gas-phase reaction SiI3N(C(CH3)(NCH(CH3)2))(CH(CH3)2) → SiI2N(C(CH3)(NCH(CH3)2))(CH(CH3)2) + I by optB88-vdW//PBE0-D3(BJ) -> ΔH_rxn at 298 K 226.0 kJ mol⁻¹
CH3O(a) → CH3(a) + O(a) on the Si-terminated (111) face of NiSi2 by RPBE//rev-vdW-DF2 (remark: not checked against measurements) -> reaction energy for separately adsorbed reactants and products -0.24 eV